HSE gives the La_Hf substitution in the TiN(001)/amorphous HfO₂/TiN(001) sandwich (2.5 Å from the electrode's outer plane at interface 1, at a site bonded to 1 N + 5 O, 8.6×10¹³ per cm²) (remark: one site in one model) a Bader charge transfer from defect to electrode, in electrons gained by the electrode of -0.42 and a Bader charge on La of 2.09 e.